Computed values

## the gas-phase dissociative ionization e⁻ + CHF2O → HCOF⁺ + F + 2 e⁻, parent molecule: difluoromethoxy radical
CCSD(T)//ωB97X-D3(BJ) results
remark: not checked against measurements
thermodynamic threshold (T = 0 K): 13.35 eV

## a-InGaZnO (In:Ga:Zn = 3:1:2), H atom (neighbours Ga at 1.71 Å (which has 5 O), In at 2.18 Å (3 O); nearest O at 2.56 and 2.67 Å) at an O vacancy holding two H (charge 0; as two H on metals; the missing O was bonded to 2 In and 1 Ga; nearest metals In at 1.8 Å, Ga at 2.1 Å, In at 2.4 Å, Ga at 3.1 Å and Zn at 3.4 Å)
r²SCAN results
remark: such values missed their lab check, which had only other elements; a learned potential made the glass; includes a lasting rearrangement of the glass
C_Q(²H): 0.054 MHz
EFG asymmetry parameter η: 0.20

## gas-phase dissociation IrCp(NH3) → IrCp + NH3
ωB97M-V//ωB97X-D3(BJ) results
remark: not checked against measurements
bond dissociation energy at 0 K: 1.58 eV

## fluorite-type NiSi2
r²SCAN results
remark: not checked against measurements
fraction of the total Fermi surface area in closed hole pockets: 46 %
relative Fermi surface area of closed electron-like pockets: 53 %

## C1 W1 (P-6m2, No. 187), random vacancies on the W sublattice, 2.9 per 100 lattice sites, or 6% of the W sites
PBEsol results
N(E_F): 0.24 states/(eV atom)

## a-InGaZnO (In:Ga:Zn = 1:2:1), O atom (bonded to 1 In, 1 Ga and 1 Zn; 3.99 Å from the defect) at an O vacancy holding two H (charge +2; as one H on metal and a hydroxyl; the missing O was bonded to 1 Ga and 3 Zn; nearest metals Zn at 1.8 Å, Zn at 1.9 Å, Zn at 2.1 Å, Ga at 2.4 Å and In at 3.4 Å)
LAK on r2SCAN geometries results
remark: such values missed their lab check; a learned potential made the glass
¹⁷O quadrupole coupling constant (C_Q): 3.71 MHz

## gas-phase dissociation AlCl3(py)⁻ → AlCl2(py)⁻ (as loosely held pieces) + Cl, py: pyridine
ωB97M-V//ωB97X-D3(BJ) results
remark: not checked against measurements; a ground state's spin is unsure
ΔE of dissociation at 0 K: 5.32 eV

## AlH3Cl(a) → AlH2Cl(a) + H(a) on NiAl(110)-Al/Ni
optB88-vdW//rev-vdW-DF2 results
remark: the same calculation in rev-vdW-DF2 missed its lab check
forward activation barrier from the adsorbed reactant: 0.06 eV

## freestanding (110)-oriented film of rocksalt AlN (Fm-3m, 7 cation layers thick), bare
r2SCAN on r2SCAN+rVV10 geometries results
remark: not checked against measurements
γ_surf (mean of both faces): 3.56 J/m²
energy above the bulk wurtzite phase (P63mc): 1061.1 meV per cation
energy of the crystal that it was cut from relative to the bulk wurtzite (P63mc) phase: 331.0 meV per cation
abs. face-to-face vacuum-level offset: 0.02 eV

## β-Si3N4(0001) with 6.0 NH2 and 6.0 NH per nm², band of the bend of NH bonded to Hf and Si (mixed with the symmetric N-C stretch of CH3 bonded to N; one mode per cell) at the reacting site after the step N-H* + Hf(NMe2)4 → N-Hf(NMe2)3* + HNMe2, 1.5 nm² cell
PBEsol results
remark: not checked against measurements; the product may have lower forms; rough, from few k-points
IR intensity per cell summed over both in-plane directions: 160 km/mol

## wurtzite Al0.75Sc0.25N with Mg on 12.5% of the cation sites and compensating vacancies on 4.17% of the N sites, stress-free, one quasi-random Al30Sc12Mg6N46 cell, uniform polarization reversal through the layered hexagonal structure
r2SCAN+rVV10 results
volume per cation site at the transition state: 22.18 Å3
saddle-point c/a ratio: 1.316
calculated VBM–CBM gap (at the transition state): 0.87 eV

## a-InGaZnO4 obtained at a quenching rate of 3 K ps⁻¹, Ga atom (bonded to 4 O; 3.33 Å from the defect) at interstitial H (charge -1; as a hydroxyl; nearest metals Ga at 2.4 Å, In at 2.5 Å, In at 2.8 Å, In at 3.2 Å and Zn at 3.3 Å)
LAK on r2SCAN geometries results
remark: such values missed their lab check; a learned potential made the glass; it may ionize in a larger cell; metals trap two of the electrons, and in HSE06 such forms are almost never as stable as charge +1; includes a lasting rearrangement of the glass
⁷¹Ga quadrupole coupling C_Q (eQV_zz/h): -19.8 MHz

## InGaZnO4 (R3m) with Zr on 11.1% of the In sites (1.4×10²¹ cm⁻³), crystal with Ga and Zn in separate layers, periodic array of neutral dopants, at the undoped r2SCAN lattice, no spin-orbit coupling
HSE06 on r2SCAN geometries results
remark: not checked against measurements
mean energy of the second-lowest Zr d level in the conduction band (above the valence band edge): 6.34 eV
bottom of the second-lowest Zr d level in the conduction band (above the valence band edge): 6.25 eV
top of the second-lowest Zr d level in the conduction band (above the valence band edge): 6.39 eV
filling of the second-lowest Zr d level in the conduction band: 0.0 %
share on Zr of the second-lowest Zr d level in the conduction band: 66 %

## In1 Sb1 (F-43m, No. 216), S substituting for Sb at an intrinsic stacking fault (ISF) on (111), charge +1
r2SCAN (VASP) results
Bader charge on S at the site closest to the fault plane: -0.9 e
d_min(S–In) at the site closest to the fault plane: 2.739 Å
off-center displacement of S at the site closest to the fault plane: 0.02 Å
sulfur Bader net charge away from the fault (bulk-like site): -0.9 e
distance from S to its nearest In neighbor in the bulk-like region far from the fault: 2.734 Å
S off-site displacement (far from the fault plane): 0.01 Å

## (100) silicon with a 2×1 dimer reconstruction and every dimer atom singly H-terminated, etch step (*Si)2(*SiH)SiF + HF(g) → (*Si)2SiF2 + *SiH2 (HF breaking the Si-Si dimer bond; doped with As; As in place of a subsurface Si, two bonds from the site), 1.18 nm² cell
r2SCAN+rVV10 results
remark: not checked against measurements; a state is metallic, and so sensitive to the k-mesh; for very heavy doping, and the dopant's effect is uncertain by about 0.1 eV
energy change on forming the product from the separated reactants: -1.45 eV

## the gas-phase dissociative electron attachment e⁻ + NiS → Ni⁻ + S
B2GP-PLYP-D3(BJ)//ωB97X-D3(BJ) results
remark: not checked against measurements
thermodynamic threshold (T = 0 K): 2.12 eV